{"compound": "α-Ge", "system": "N_Ge-C_Ge, lowest-energy structure taken separately for each charge", "method": "DD-r²SCAN", "relaxation volume (charge -1, Fermi level at the valence band top) [Å³]": -36.4, "relaxation volume (charge -1, Fermi level at the conduction band bottom) [Å³]": -44.1, "slope of the formation energy with tensile biaxial strain in the (001) plane (charge -1, Fermi level at the valence band top) [meV/%]": 218, "slope of the formation energy with tensile strain under uniaxial stress along [110] (charge -1, Fermi level at the valence band top, minimum over orientations) [meV/%]": 19, "slope of the formation energy with tensile strain under uniaxial stress along [110] (charge -1, Fermi level at the valence band top, maximum over orientations) [meV/%]": 194}
{"compound": "sphalerite ZnTe", "system": "Al_Zn-Al_Zn, lowest-energy structure taken separately for each charge", "method": "DD-r²SCAN", "remark": "the pair may not be bound; not checked against measurements", "relaxation volume (charge +2, Fermi level at the valence band top) [Å³]": 15.3, "relaxation volume (charge +2, Fermi level at the conduction band bottom) [Å³]": 49.0, "slope of the formation energy with tensile biaxial strain in the (001) plane (charge +2, Fermi level at the valence band top, minimum over orientations) [meV/%]": -45, "slope of the formation energy with tensile biaxial strain in the (001) plane (charge +2, Fermi level at the valence band top, maximum over orientations) [meV/%]": -43, "slope of the formation energy with tensile strain under uniaxial stress along [110] (charge +2, Fermi level at the valence band top, minimum over orientations) [meV/%]": -22, "slope of the formation energy with tensile strain under uniaxial stress along [110] (charge +2, Fermi level at the valence band top, maximum over orientations) [meV/%]": -21}
{"compound": "wurtzite AlN", "system": "Ge_Al-Ca_Al, lowest-energy structure taken separately for each charge", "method": "DD-r²SCAN", "remark": "not checked against measurements", "relaxation volume (charge 0) [Å³]": 12.6, "slope of the formation energy with tensile biaxial strain in the (001) plane (charge 0) [meV/%]": -300, "slope of the formation energy with tensile strain under uniaxial stress along [100] (charge 0, minimum over orientations) [meV/%]": -118, "slope of the formation energy with tensile strain under uniaxial stress along [100] (charge 0, maximum over orientations) [meV/%]": -101}
{"compound": "4H-SiC", "space_group": "P63mc", "system": "Mg on Si's site next to interstitial H, in its lowest form at each charge", "method": "DFT (r2SCAN)", "remark": "not checked against measurements", "relaxation volume (charge 0) [Å³]": 9.9, "slope of the formation energy with tensile biaxial strain in the (001) plane (charge 0) [meV/%]": -261, "slope of the formation energy with tensile strain under uniaxial stress along [100] (charge 0, minimum over orientations) [meV/%]": -135, "slope of the formation energy with tensile strain under uniaxial stress along [100] (charge 0, maximum over orientations) [meV/%]": -81}
{"compound": "bcc Ta", "system": "Va_Ta-Zr_Ta, in the lowest-energy configuration along its migration path", "method": "DFT-PBEsol", "remark": "this method missed its lab check", "relaxation volume [Å³]": -4.4}
{"compound": "CaF2", "space_group": "Fm-3m", "system": "interstitial Ti, in the lowest form on its migration path", "method": "hybrid DFT (HSE06)", "remark": "not checked against measurements", "relaxation volume (charge +2, Fermi level at the valence band top) [Å³]": 17.1, "relaxation volume (charge +2, Fermi level at the conduction band bottom) [Å³]": 41.5}
{"compound": "HfSiO₄", "space_group": "I4₁/amd, no. 141", "system": "Feᵢ center, in the lowest-energy configuration along its migration path", "method": "DFT (r2SCAN)", "remark": "not checked against measurements", "relaxation volume (charge +3, Fermi level at the valence band top) [Å³]": 11.9, "relaxation volume (charge +3, Fermi level at the conduction band bottom) [Å³]": 23.8}
{"compound": "monoclinic HfO2", "space_group": "P21/c", "system": "Al on Hf's site next to Si on Hf's site, in its lowest form at each charge", "method": "DD-r²SCAN", "remark": "not checked against measurements", "relaxation volume (charge -1, Fermi level at the valence band top) [Å³]": -3.5, "relaxation volume (charge -1, Fermi level at the conduction band bottom) [Å³]": -4.8, "slope of the formation energy with tensile biaxial strain in the (001) plane (charge -1, Fermi level at the valence band top) [meV/%]": 320, "slope of the formation energy with tensile strain under uniaxial stress along [100] (charge -1, Fermi level at the valence band top) [meV/%]": 63}
{"compound": "sapphire (Al₂O₃)", "system": "Zn_Al-Ca_Al, lowest-energy structure taken separately for each charge", "method": "DFT (r2SCAN)", "remark": "not checked against measurements", "relaxation volume (charge 0) [Å³]": 18.2, "slope of the formation energy with tensile biaxial strain in the (001) plane (charge 0) [meV/%]": -482, "slope of the formation energy with tensile strain under uniaxial stress along [100] (charge 0, minimum over orientations) [meV/%]": -248, "slope of the formation energy with tensile strain under uniaxial stress along [100] (charge 0, maximum over orientations) [meV/%]": -122}
{"compound": "diamond cubic Si", "space_group": "Fd-3m", "system": "Sb on Si's site next to a vacancy of Si, in its lowest form at each charge", "method": "DFT (r2SCAN)", "remark": "the spin is unsure", "relaxation volume (charge 0) [Å³]": -6.5, "slope of the formation energy with tensile biaxial strain in the (001) plane (charge 0, minimum over orientations) [meV/%]": -11, "slope of the formation energy with tensile biaxial strain in the (001) plane (charge 0, maximum over orientations) [meV/%]": 173, "slope of the formation energy with tensile strain under uniaxial stress along [110] (charge 0, minimum over orientations) [meV/%]": -16, "slope of the formation energy with tensile strain under uniaxial stress along [110] (charge 0, maximum over orientations) [meV/%]": 163}
{"compound": "cubic GaAs", "system": "Re_Ga center, lowest-energy structure taken separately for each charge", "method": "DFT (r2SCAN)", "relaxation volume (charge +1, Fermi level at the valence band top) [Å³]": 1.9, "relaxation volume (charge +1, Fermi level at the conduction band bottom) [Å³]": 19.6, "slope of the formation energy with tensile biaxial strain in the (001) plane (charge +1, Fermi level at the valence band top) [meV/%]": -10, "slope of the formation energy with tensile strain under uniaxial stress along [110] (charge +1, Fermi level at the valence band top) [meV/%]": -5}
{"compound": "zinc-blende InP", "space_group": "F4̄3m, no. 216", "system": "Hᵢ-Se_P, lowest-energy structure taken separately for each charge", "method": "DD-r²SCAN", "remark": "the pair may not be bound", "relaxation volume (charge +2, Fermi level at the valence band top) [Å³]": 23.4, "relaxation volume (charge +2, Fermi level at the conduction band bottom) [Å³]": 51.5, "slope of the formation energy with tensile biaxial strain in the (001) plane (charge +2, Fermi level at the valence band top, minimum over orientations) [meV/%]": -99, "slope of the formation energy with tensile biaxial strain in the (001) plane (charge +2, Fermi level at the valence band top, maximum over orientations) [meV/%]": -87, "slope of the formation energy with tensile strain under uniaxial stress along [110] (charge +2, Fermi level at the valence band top, minimum over orientations) [meV/%]": -60, "slope of the formation energy with tensile strain under uniaxial stress along [110] (charge +2, Fermi level at the valence band top, maximum over orientations) [meV/%]": -38}
{"compound": "rutile GeO₂", "system": "F_O-Al_Ge, lowest-energy structure taken separately for each charge", "method": "DD-r²SCAN", "remark": "not checked against measurements", "relaxation volume (charge 0) [Å³]": 0.7, "slope of the formation energy with tensile biaxial strain in the (001) plane (charge 0) [meV/%]": -32, "slope of the formation energy with tensile strain under uniaxial stress along [100] (charge 0) [meV/%]": -8}
{"compound": "c-BAs", "system": "Mn_B center, lowest-energy structure taken separately for each charge", "method": "DD-r²SCAN", "remark": "not checked against measurements", "relaxation volume (charge 0) [Å³]": 16.8, "slope of the formation energy with tensile biaxial strain in the (001) plane (charge 0, minimum over orientations) [meV/%]": -323, "slope of the formation energy with tensile biaxial strain in the (001) plane (charge 0, maximum over orientations) [meV/%]": -188, "slope of the formation energy with tensile strain under uniaxial stress along [110] (charge 0, minimum over orientations) [meV/%]": -159, "slope of the formation energy with tensile strain under uniaxial stress along [110] (charge 0, maximum over orientations) [meV/%]": -93}
{"compound": "C", "space_group": "Fd-3m", "system": "Mg on C's site next to Sn on C's site, in its lowest form at each charge", "method": "hybrid DFT (HSE06)", "relaxation volume (charge -1, Fermi level at the valence band top) [Å³]": 23.8, "relaxation volume (charge -1, Fermi level at the conduction band bottom) [Å³]": 23.0, "slope of the formation energy with tensile biaxial strain in the (001) plane (charge -1, Fermi level at the valence band top, minimum over orientations) [meV/%]": -1308, "slope of the formation energy with tensile biaxial strain in the (001) plane (charge -1, Fermi level at the valence band top, maximum over orientations) [meV/%]": -1185, "slope of the formation energy with tensile strain under uniaxial stress along [110] (charge -1, Fermi level at the valence band top, minimum over orientations) [meV/%]": -952, "slope of the formation energy with tensile strain under uniaxial stress along [110] (charge -1, Fermi level at the valence band top, maximum over orientations) [meV/%]": -343}
{"compound": "HfZrO4", "space_group": "Pc", "system": "Sc on Hf's site next to W on Hf's site, an ordered alloy, in its lowest form at each charge", "method": "hybrid DFT (HSE06)", "remark": "not checked against measurements", "relaxation volume (charge 0) [Å³]": -4.0}
{"compound": "zircon-type ZrSiO₄", "system": "Inᵢ center, in the lowest-energy configuration along its migration path", "method": "DFT-PBEsol", "remark": "a rival form or path lies close; not checked against measurements", "relaxation volume (charge +3, Fermi level at the valence band top) [Å³]": 17.4, "relaxation volume (charge +3, Fermi level at the conduction band bottom) [Å³]": 29.8}
{"compound": "BN", "space_group": "F4̄3m, no. 216", "system": "Niᵢ center, in the lowest-energy configuration along its migration path", "method": "hybrid DFT (HSE06)", "remark": "not checked against measurements", "relaxation volume (charge 0) [Å³]": 15.1}
{"compound": "rhombohedral AlLaO₃", "system": "Va_O-S_O, in the lowest-energy configuration along its migration path", "method": "DFT-PBEsol", "remark": "rough, as the host's stress is far from linear; a rival form or path lies close; not checked against measurements", "relaxation volume (charge +2, Fermi level at the valence band top) [Å³]": 16.1, "relaxation volume (charge +2, Fermi level at the conduction band bottom) [Å³]": 13.8}
{"compound": "Al₂Au", "space_group": "Fm3̄m, no. 225", "system": "migration of the Ar interstitial, migration through the Al site with Ar kicking out its occupant, at the energy maximum of the 3D diffusion pathway, Ar adjacent to 2 Au and 4 Al, off-lattice host Al", "method": "DFT (r2SCAN)", "remark": "rough, from a coarse k-mesh", "relaxation volume [Å³]": 25.0}
{"compound": "beta-Ga₂O₃", "system": "Cl_O-Be_Ga, lowest-energy structure taken separately for each charge", "method": "DFT (r2SCAN)", "remark": "not checked against measurements", "relaxation volume (charge 0) [Å³]": 1.2, "slope of the formation energy with tensile biaxial strain in the (001) plane (charge 0) [meV/%]": 72, "slope of the formation energy with tensile strain under uniaxial stress along [100] (charge 0) [meV/%]": 31}
{"compound": "monoclinic ZrO2", "space_group": "P21/c", "system": "Ga on Zr's site next to a vacancy of O, in its lowest form at each charge", "method": "DFT (r2SCAN)", "remark": "not checked against measurements", "relaxation volume (charge +1, Fermi level at the valence band top) [Å³]": -3.8, "relaxation volume (charge +1, Fermi level at the conduction band bottom) [Å³]": -3.7, "slope of the formation energy with tensile biaxial strain in the (001) plane (charge +1, Fermi level at the valence band top) [meV/%]": 133, "slope of the formation energy with tensile strain under uniaxial stress along [100] (charge +1, Fermi level at the valence band top) [meV/%]": 39}
{"compound": "α-GaN", "system": "Beᵢ-Fe_Ga, lowest-energy structure taken separately for each charge", "method": "hybrid DFT (HSE06)", "remark": "not checked against measurements", "relaxation volume (charge 0) [Å³]": 10.5, "slope of the formation energy with tensile biaxial strain in the (001) plane (charge 0) [meV/%]": -211, "slope of the formation energy with tensile strain under uniaxial stress along [100] (charge 0, minimum over orientations) [meV/%]": -72, "slope of the formation energy with tensile strain under uniaxial stress along [100] (charge 0, maximum over orientations) [meV/%]": -70}
{"compound": "rutile SnO₂", "system": "Al_Sn-Al_Sn, lowest-energy structure taken separately for each charge", "method": "HSEsol", "remark": "not checked against measurements", "relaxation volume (charge -1, Fermi level at the valence band top) [Å³]": -13.8, "relaxation volume (charge -1, Fermi level at the conduction band bottom) [Å³]": -22.4}